Computed values

Q: What does r²SCAN0 give for the potassium hafnium oxide K2HfO3 (space group No. 63)?
A: The average volume per atom is 17.6 Å³ per atom.

Task: estimate the DFT (r2SCAN) result for the barium nickel phosphide BaNi2P8 (space group No. 225).
Answer: average volume per atom 19.2 Å³ per atom

Task: estimate the DFT (r2SCAN) result for Hf3Ni3ScTe8Tl (space group No. 8).
Answer: average volume per atom 31.9 Å³ per atom

Task: estimate the HSE06+D3 result for Ag2CdSiTe4 (space group No. 121).
Answer: average volume per atom 29.9 Å³ per atom